Compound, Space group, System, Theory, Np↑ − Np↓ in the atom's PAW sphere [electrons]
beta-silicon nitride, P6_3/m, "B_Si–Mg_Si complex, charge -2, spin 1/2, about Cs symmetry, nucleus: N with 1 B at 1.56 Å, 1 Si at 1.74 Å and 1 Mg at 2.00 Å, with the most spin", HSE06 hybrid DFT, 0.517